Calculations on the (010) surface of CaNbBi2O8 [Cmmm] (10.7 Å film) with MACE-MPA-0 (machine-learned potential) yield an E_surf of 0.4 J m⁻².
Calculations on O substituting for N in LiCa2NSe [P4/mmm] (1 in 8) with PBEsol+D3(BJ) (remark: doubtful: it includes the strain energy of another functional's geometry) yield a substitution energy of -2.9 eV.
Calculations on the (10-10) facet of Nb2CoAl3 [P63/mmc] (film thickness 13.3 Å) with optB86b-vdW yield a workfunction of 4.1 eV.
Calculations on Ag_Al^0 (6-fold site) in Ca3Ag4Al7 [P-1] (28-atom simulation cell) with DFT-r2SCAN yield a density of states N(E) averaged over approximately E_F ± 0.4 eV of 0.338 states/eV per atom.
Calculations on Zn_i^0 in Be2Zn5S4Se3 [R3m] (56-atom host supercell, chemical potentials taken from the elemental phases) with r2SCAN+D3(BJ) (remark: doubtful: it includes the strain energy of another functional's geometry) yield a defect formation enthalpy ΔH_f of 4.0 eV.
Calculations on BaSrCaLaTe4 [P2/m] with DFT-PBEsol yield a density of states N(E) averaged over approximately E_F ± 0.4 eV of 0.359 states/eV per atom, a G_Hill of 22.81 GPa, a Young's modulus (Voigt–Reuss–Hill average) of 57.85 GPa, a maximum phonon frequency at Γ (simulation cell) of 179.8 cm⁻¹, an alloy formation enthalpy from the P2/m parent compounds Ba2CaLaTe4 and Sr2CaLaTe4 of 4.756 meV per atom and a Poisson's ratio (Hill) of 0.268.
Calculations on the (11-20) surface of Cd3HgZnS5 [R3m] (4.1 Å film) with DFT-HSE06 yield an electron affinity of 3.6 eV.
With DFT-r2SCAN, we obtain for HfZr2TiO8 [Imm2] a computed band-gap energy of 3.0 eV.
With DFT (LDA), we obtain for NbV3O10 [Pm] an orientationally averaged effective hole mass (harmonic average) of 2.801 m0.
Calculations on N_i^0 in Cu3Ge (tricopper germanide) [P63/mmc] (24-atom simulation cell) with DFT-r2SCAN yield a max. displacement of host atoms of 0.390 Å.
With PET-OMat-S+D3(BJ) (machine-learned potential), we obtain for a neutral Se interstitial in K3BiAs6Se12 [P-3] (44-atom cell, from the pure elements) a defect formation enthalpy ΔH_f of 0.7 eV.
With DFT-HSE06, we obtain for the (100) surface of SrScPd2Al [I-4m2] (4.3 Å film) a workfunction of 2.9 eV.
Calculations on Sn_Te^0 in Ag2ZnSnS2Te2 [Fmm2] (32-atom host supercell, chemical potentials taken from the elemental phases) with DFT (LDA) (remark: doubtful: it includes the strain energy of another functional's geometry) yield a defect formation enthalpy ΔH_f of 0.4 eV.
With DFT-r2SCAN, we obtain for Va_Zn^0 (next to 1 As and 3 Br) in Zn3AsBr2I [Pm] (28-atom simulation cell) (remark: doubtful: the moment doesn't fit the electron count, so bands are partly filled on this k-mesh) a net spin magnetic moment per cell of 1.63 Bohr magnetons and a maximum local spin moment of 0.499 Bohr magnetons.
With DFT-r2SCAN, we obtain for the (10-10) facet of Sr2MgNiIn6 [P-3m1] (film thickness 17.9 Å) a workfunction of 3.5 eV.
Calculations on the (100) facet of ordered In0.8Ga0.2N [Imm2] (film thickness 5.2 Å) with DFT-HSE06 yield an electron affinity of 4.3 eV.
With OFR2, we obtain for LaLuO3 [Pnma] a lowest photon energy hν with α ≥ 10 μm⁻¹ of 4.574 eV, a reflectivity R(λ = 589 nm) of 14.91 %, a n at 589 nm of 2.258, an imaginary part of the refractive index at 589 nm of 0.000, a n at 193 nm of 2.825 and an imaginary part of the refractive index at 193 nm of 0.996.
Calculations on the (101) surface of Ca5Pd4Ag [P4/mmm] (13.7 Å film) with HISS yield a workfunction of 3.3 eV.
Calculations on Sr_i^0 in SrRu2GeAs [I4mm] (25-atom host supercell, chemical potentials taken from the elemental phases) with DFT-PBEsol yield a defect formation enthalpy ΔH_f of 4.7 eV.
With DFT-r2SCAN, we obtain for the (10-10) facet of NbW2 [P-3m1] (film thickness 7.8 Å) a density of states N(E) averaged over approximately E_F ± 0.2 eV of 0.840 states/eV per atom.
Calculations on Ta_i^0 in TaNb4VC3 [P3m1] (36-atom simulation cell) with DFT-r2SCAN yield a max. displacement of host atoms of 2.120 Å.
With SOGGA, we obtain for V6Ni3Pt [Amm2] a cell volume per atom of 12 Å³/atom.
Calculations on Cl_S (3-fold site) in Mo3S4 [R-3] (on 1 of 16 sublattice sites) with PET-OMat-S (machine-learned potential) yield a substitution energy of -0.6 eV.
With SevenNet-0 (machine-learned potential), we obtain for Va_La^0 in La2ZrRh4Sb3 [P-4m2] (30-atom host supercell, chemical potentials taken from the elemental phases) a defect formation enthalpy ΔH_f of 3.4 eV.